Calculated properties

According to TM, MnMo3S8 (R-3m) (remark: doubtful: it includes the strain energy of another functional's geometry) has an energy of mixing from MnS2 and MoS2 in the R-3m structure of 61.29 meV/atom.
At the rigid-ion Morse (force field) level, Ca2SnO4 (#55) ((001)-plane biaxial strain: -3%) shows a lowest optical phonon at the zone centre (negative if imaginary) of 98.32 cm⁻¹.
At the r2SCAN meta-GGA level, AuAlS2 (#15) shows a lowest optical phonon at the zone centre (negative if imaginary) of 55.56 cm⁻¹, a mean electronic relative permittivity of 7.694 and a long-wavelength refractive index (mean over directions) of 2.774.
According to PET-MAD-S 1.6 (machine-learned potential), Zr2ZnC (#166) has a shear modulus (Hill average) of 70.31 GPa, a Young's modulus (Hill average) of 170.0 GPa, an elastic constant C11 of 250.1 GPa, an elastic constant C12 of 49.00 GPa, an elastic constant C13 of 55.54 GPa and an elastic constant C33 of 112.6 GPa.
According to HSE12s, AlGaSe5 (#82) has a computed band gap of 2.40 eV.
According to SevenNet-l3i5 (machine-learned potential), PdIn2 (#123) has a formation energy of -0.36 eV per atom.
At the PET-OMAD-S (machine-learned potential) level, BaRh2GeP (Fmm2) shows a volume of 20.1 Å³ per atom.
According to PBEsol+SOC, Co6In2CN (#225) has a magnetic moment of 0.45 μB per atom.
At the DFT-LDA level, CaAlF6 (#225) shows a volume of 15.6 Å³ per atom.
At the BEEF-vdW level, ScAu2Ga (#225) shows a bulk modulus of 92 GPa.
According to SevenNet-0 (machine-learned potential), LuTaN2O (#46) has a lowest optical phonon at the zone centre (negative if imaginary) of -25.46 cm⁻¹.
According to HSE06 hybrid DFT, MgLi2SnTe4 (#82) has a computed smallest direct gap of 2.211 eV.
According to GGA-PBEsol, PtIr2Cu3 (#187) has a volume of 13.2 Å³ per atom.
At the r2SCAN meta-GGA level, Cd2Ge2AsP3 (C2) (+2% uniaxial strain along [100], other dimensions held) shows a lowest optical phonon at the zone centre (negative if imaginary) of 60.69 cm⁻¹.
According to r2SCAN meta-GGA, Ga3AlN2P2 (#35) (remark: doubtful: differences from other cells or methods may come from unequal k-meshes, smearings or other settings) has a lowest optical phonon at the zone centre (negative if imaginary) of 129.3 cm⁻¹.
At the LDA+U level, Cs2CoS2F (P-3m1) shows a volume of 20.2 Å³ per atom.